Calculated properties

1. (0001) face of bare ruthenium, ordered monolayer of the phosphonic acid C11H26NO3P (R-PO(OH)2 → RPO3H* + ½ H2, R = 11-aminoundecyl), 3.17 molecules/nm², 1 per cell: BEEF-vdW on rev-vdW-DF2 geometries (remark: this kind of calculation missed its lab check; such changes were mostly too negative) Φ_coated − Φ_uncoated -2.43 eV
2. (111) face of bare copper, ordered monolayer of the sulfonic acid C10H5F17O3S (R-SO3H → RSO3* + ½ H2, R = 1H,1H,2H,2H-perfluorodecyl), 3.04 molecules/nm², 1 per cell: r²SCAN+rVV10 on rev-vdW-DF2 geometries (remark: this kind of calculation missed its lab check; such changes were mostly too negative) Φ_coated − Φ_uncoated -0.06 eV
3. clean (0001) facet of α-phase Al2O3, ordered monolayer of the carboxylic acid C3H6O2 (R-COOH → RCOO* + H*, R = ethyl, H* on a surface anion), 5.11 molecules/nm², 1 per cell: optB88-vdW on rev-vdW-DF2 geometries (remark: this kind of calculation missed its lab check; such changes were mostly too negative) Φ_coated − Φ_uncoated (step in E_vac at zero band bending) -0.60 eV
4. bare (100) surface of TiN, ordered monolayer of the thiol C12H10S (R-SH → RS* + ½ H2, R = biphenyl-4-yl), 4.48 molecules/nm², 2 per cell: BEEF-vdW on rev-vdW-DF2 geometries (remark: this kind of calculation missed its lab check; such changes were mostly too negative) Φ_coated − Φ_uncoated 0.80 eV